First-principles data

crystal & symmetry & method & remark & bulk modulus [GPa] \\
\hline
orthorhombic TaNb5Ga2N2 & Amm2, No. 38 & PET-OMat-S (machine-learned potential) & - & 189 \\
trigonal Co3Pd2Ni3 & P3m1, No. 156 & GGA-PBEsol & - & 221 \\
orthorhombic BrI & Cmcm, No. 63 & rev-vdW-DF2 & doubtful: it relaxed to a cell whose proportions differ from the given one's by over 8% & 12 \\
monoclinic Cs2K2Zn4Sb3P & Cm, No. 8 & PET-MAD-S 1.6 (machine-learned potential) & - & 29 \\